Compound & Space group & Theory & Result & lab value \\
\hline
Hg$_2$Sr$_3$ & No. 127 & DFT-r2SCAN & DOS at the Fermi level (SOC included) 0.73 per eV per atom & - \\
Rh2O3(II)-type Fe$_2$O$_3$ & - & DFT-HSE06 & calculated E$_g$^dir 3.16 eV & Fe2O3 (corundum, R-3c): smallest direct gap 2.58 eV (photoelectrochemical spectral response) \\
In$_2$AuPt & No. 164 & DFT-r2SCAN & shear modulus 22.7 GPa; Young modulus 63.5 GPa; Poisson ratio 0.40; density 12.1 g/cm^3; K 101 GPa; elastic anisotropy index Aᵁ 5.6 & - \\
Al$_3$RhNb$_2$ & No. 194 & DFT-r2SCAN & plasma energy 3.24 eV; rms band velocity at the Fermi level 3.18 ×10⁵ m/s; λ × ρ$_0$ 16.2 ×10⁻¹⁶ Ω m²; minimum unscreened plasma frequency 2.89 eV; maximum plasma energy ħω_p 3.84 eV; ρλ product along the best axis 12.1 ×10⁻¹⁶ Ω m² & - \\
Au$_2$AgCu & No. 123 & DFT-r2SCAN & average interband ε₂ between 800 and 2500 nm 15 & - \\
ZnRhMg$_2$ & No. 63 & DFT-r2SCAN & principal component of the electric field gradient at the magnesium site 1.70 ×10²¹ V/m²; magnesium electric field gradient (EFG) asymmetry parameter 0.75; magnitude of e²qQ/h at the Mg site 8.17 MHz; maximum magnesium nuclear quadrupole resonance (NQR) frequency 2.25 MHz; principal component of the electric field gradient at the rhodium site -2.91 ×10²¹ V/m²; rhodium electric field gradient (EFG) asymmetry parameter 0.71 & - \\
In$_2$Ag$_9$Ba & No. 166 & DFT-r2SCAN & first-neighbor distance r(Ag–Ag) 2.74 Å; Ag–In nearest-neighbor distance 3.21 Å; Ba–Ag nearest-neighbor distance 3.29 Å & - \\
Na2S & P63/mmc & DFT-r2SCAN & electron effective mass 0.28 m_0 & - \\
ScKGeTe$_3$ & No. 11 & DFT-r2SCAN & r2SCAN E$_g$ w/o SOC 0.93 eV & - \\
Al$_3$PdLa & No. 119 & DFT-r2SCAN & formation energy per atom -0.67 eV/atom & - \\
OsCuBr$_6$ & No. 12 & r2SCAN+rVV10 & formation energy per atom -0.28 eV/atom & - \\
InBaCl$_3$ & No. 11 & r2SCAN+rVV10 & Cl 3p-band center vs. VBM (occupied states) -2.33 eV & - \\
IrRu$_5$Hf$_6$ & No. 71 & DFT-r2SCAN & average interband ε₂ between 800 and 2500 nm 28 & - \\
SnAu$_5$Ag & No. 15 & DFT-r2SCAN & first-neighbor distance r(Au–Au) 2.76 Å; Au–Sn nearest-neighbor distance 2.78 Å; Ag–Au nearest-neighbor distance 2.85 Å & - \\
cubic BaF$_2$ & - & DFT-r2SCAN & formation energy per atom -4.18 eV/atom & formation enthalpy -286.9 kcal/mol (single crystal, 298 K) \\
IrTl$_2$NaCl$_6$ & No. 225 & r2SCAN+rVV10 & average Bader charge of Na 0.88 e; average Bader charge of Tl 0.79 e; average Bader charge of Ir 1.09 e; average Bader charge of Cl -0.59 e & - \\
MnCaOSe & No. 36 & DFT-r2SCAN & m*$_{DOS}$ (electrons) 0.63 m_0; effective density of states at the conduction band edge at 300 K 1.3e+19 cm⁻³; separation between the lowest conduction band and the next one of the same spin 0.01 eV; effective mass of a hole (m*$_h$) 2.8 m_0; effective hole mass for density of states calculations 6.3 m_0; hole effective density of states (Nv) at 300 K 4e+20 cm⁻³ & - \\
Mn$_3$GeS$_7$ & No. 1 & r2SCAN+rVV10 & m*$_h$ (16° off [1−10]) 0.83 m_0; m*$_h$ (9° off [110]) 3.3 m_0; hole effective mass at 5° from the normal to the ab plane 17 m_0 & - \\
CrMg$_2$F$_6$ & No. 136 & r2SCAN+U & calculated E$_g$^dir 1.78 eV & - \\
Fe$_4$Cu$_3$LuO$_{12}$ & No. 204 & r2SCAN+U & energy above the hull (EAH) 66 meV per atom; density 6.52 g/cm^3 & - \\
AgRh$_4$Ca$_2$Sb$_3$ & No. 115 & DFT-r2SCAN & formation energy per atom -0.64 eV/atom & - \\
AgLaSrS$_3$ & No. 62 & r2SCAN+rVV10 & formation energy per atom -1.90 eV/atom & - \\
CaP$_3$ & No. 12 & r2SCAN + SOC & valence-band spin splitting 0.00 meV; k-linear spin-splitting coefficient of the valence band 0.00 eV Å; spin-orbit-induced spin splitting in the conduction band 0.00 meV; conduction-band spin-splitting coefficient α 0.00 eV Å & - \\
MnS$_2$O$_8$ & No. 146 & r2SCAN+U & mean-field ordering temperature 68 K; asymptotic Curie temperature 57 K & - \\
AlRu$_3$Mn$_2$ & No. 65 & DFT-r2SCAN & plasma energy 3.47 eV; rms band velocity at the Fermi level 3.06 ×10⁵ m/s; λ × ρ$_0$ 13.8 ×10⁻¹⁶ Ω m²; minimum unscreened plasma frequency 2.38 eV; maximum plasma energy ħω_p 4.37 eV; ρλ product along the best axis 9.98 ×10⁻¹⁶ Ω m² & - \\
Ta$_3$Te$_4$Se$_2$ & No. 156 & r2SCAN+rVV10 & DOS at the Fermi level (SOC included) 0.70 per eV per atom & - \\
RuCsH$_2$Cl$_8$ & No. 12 & r2SCAN+rVV10 & cell volume per atom 25.8 Å³/atom & - \\
Na5LaW4O16 & I41/a & DFT-r2SCAN & W–O nearest-neighbor distance 1.76 Å; Na–O nearest-neighbor distance 2.28 Å; La–O nearest-neighbor distance 2.49 Å & - \\
SrBi2Mo4O16 & C2/c & DFT-r2SCAN & occupation n_2p per O atom 4.8; O 2p-band center vs. VBM (occupied states) -2.45 eV & - \\
FrGdZnS3 & Cmcm & r2SCAN+rVV10 & m*$_{DOS}$ (electrons) 2.1 m_0; effective density of states at the conduction band edge at 300 K 7.9e+19 cm⁻³; separation between the lowest conduction band and the next one of the same spin 0.02 eV; effective mass of a hole (m*$_h$) 1.2 m_0; effective hole mass for density of states calculations 2.1 m_0; hole effective density of states (Nv) at 300 K 7.6e+19 cm⁻³ & - \\
Al$_2$Ru$_3$Mo & No. 123 & DFT-r2SCAN & Ru–Al nearest-neighbor distance 2.56 Å; Mo–Ru nearest-neighbor distance 2.64 Å & - \\
URb$_2$CsF$_6$ & No. 146 & r2SCAN+U shifted to the HSE06 gap & n$_{⊥c}$ (λ = 589 nm) 1.50; refractive index at 589 nm for light polarized along c 1.49 & - \\